Computed values

With vdW-DF-C09, we obtain for the Y2RuF2(100) surface (I4/mmm, No. 139) (slab thickness = 3.5 Å) (remark: doubtful) a vacuum work function of 2.53 eV.
With DFT-HSE06, we obtain for a slab model of the (10-11) surface of MgAg3Ga3 (~13 Å thick, indexed on the ordered crystal's axes, outermost Ag replaced by Cu) a vacuum work function of 4.31 eV.
With BEEF-vdW, we obtain for a (110) film of Mg8La (about 14 Å thick ({100} on the underlying cubic axes), with Cd for the outermost Mg) a vacuum work function of 3.95 eV.
With DFT-r2SCAN, we obtain for the Ti5WMn4(110) surface (P4/mmm, No. 123) (slab thickness = 4.2 Å) (remark: doubtful) a vacuum work function of 4.14 eV.
With DFT (LDA), we obtain for the TiMnRhCo(110) surface (F-43m, No. 216) (slab thickness = 8.4 Å) a vacuum work function of 4.80 eV.
Calculations on the Sn2Si7C(11-20) surface (R3m, No. 160) (slab thickness = 7.7 Å) with DFT (LDA) yield a vacuum work function of 4.61 eV.
With BEEF-vdW, we obtain for the (11-20) surface of BaMoF6 (R-3m) (11.2 Å film) (remark: doubtful) a vacuum work function of 5.44 eV.
Calculations on the (001) surface of Y3Fe4Ga4 (I-43m) (3.6 Å film) with DFT-r2SCAN yield a vacuum work function of 4.64 eV.
Calculations on the Ag2Cu7(110) surface (I4/mmm, No. 139) (slab thickness = 5.8 Å) with DFT-HSE06 yield a vacuum work function of 4.42 eV.
With DFT-HSE06, we obtain for the Y2NiSi2(001) surface (C2/m, No. 12) (slab thickness = 8.8 Å) a vacuum work function of 3.05 eV.
Calculations on a freestanding sheet of PtTa2S4Se2 (C2/m, No. 12) (2 layers thick) with rVV10 yield a vacuum work function of 5.29 eV.
Calculations on a slab model of the (001) surface of Fe2Pd8Au (~12 Å thick, indexed on the ordered crystal's axes, outermost Pd replaced by Pt) with DFT-r2SCAN yield a vacuum work function of 4.86 eV.
Calculations on a freestanding sheet of 1T-niobium ditelluride (2 layers thick) with DFT-r2SCAN yield a vacuum work function of 4.73 eV.
With DFT (LDA), we obtain for the (100) surface of Ti5In2Bi (I4/mmm) (4.2 Å film) a vacuum work function of 4.22 eV.
With HSEsol, we obtain for the HfGe2BiO8(100) surface (I-4m2, No. 119) (slab thickness = 6.8 Å) (remark: doubtful) a vacuum work function of 7.29 eV.
With PBEsol+U, we obtain for the Ti6NO2(11-20) surface (P-31m, No. 162) (slab thickness = 10.2 Å) a vacuum work function of 3.59 eV.